First-principles data

[hybrid DFT (HSE06)] La2RuIrP2O2 (space group P-4m2), neutral Ru-on-Ir antisite, 32-atom cell: density of states within about 0.4 eV of the Fermi level = 0.108 states/eV per atom
[DFT-PBEsol] Nb₂WSi₃C₆ (space group P3m1, #156), As_{C} (site 1 of 6), 1 out of 24: density of states within about 0.4 eV of the Fermi level = 0.293 states/eV per atom
[optB86b-vdW] XA-type Fe₂CoSi, v_{Co} (q = 0), 32-atom host supercell: density of states within about 0.4 eV of the Fermi level = 0.613 states/eV per atom, spin polarisation near the Fermi level = 9.75 %, net spin moment of the cell = 36.54 μB, largest spin moment on one atom = 2.583 μB
[TM] HfV₂B₆ (space group P3̄1m, #162): density of states within about 0.4 eV of the Fermi level = 0.414 states/eV per atom